First-principles data

Crystal	System	Functional	Remark	NQCC C_Q for ¹⁷O [MHz]
amorphous InZnO_x (In/Zn = 1/2)	O atom (bonded to 2 In and 2 Zn; 2.97 Å from the defect) at an O vacancy (charge 0; the missing O was bonded to 2 In and 2 Zn; nearest metals Zn at 1.7 Å, In at 2.1 Å, In at 2.1 Å, Zn at 2.7 Å and Zn at 3.3 Å)	HSE06 on r2SCAN geometries	such values missed their lab check; a learned potential made the glass; it may ionize in a larger cell	2.46